Calculated properties

According to r²SCAN, Sr3Pd4Al7 [C2/m] (remark: metallic, and in good metals electrons carry most of the heat) has a B/G of 1.58, a longitudinal speed of sound of 4.81 km s⁻¹, a transverse sound velocity of 2.82 km s⁻¹, a v_m of 3.12 km s⁻¹, a characteristic Debye temperature Θ of 336 K and an amorphous limit of the lattice thermal conductivity of 0.76 W m⁻¹ K⁻¹.
At the r²SCAN level, Sc4GeAs3 [Pm-3m] (remark: metallic, and in good metals electrons carry most of the heat) shows a B/G of 1.83, a longitudinal speed of sound of 5.66 km s⁻¹, a transverse sound velocity of 3.18 km s⁻¹, a v_m of 3.54 km s⁻¹, a characteristic Debye temperature Θ of 384 K and an amorphous limit of the lattice thermal conductivity of 0.89 W m⁻¹ K⁻¹.